{"formula": "F₈FeV", "sg": "C2/m, #12", "xc": "r2SCAN+U", "volume per atom [Å3/atom]": 15.1}
{"formula": "La2IrSi", "sg": "Cmc21", "xc": "r²SCAN", "volume per atom [Å3/atom]": 24.8}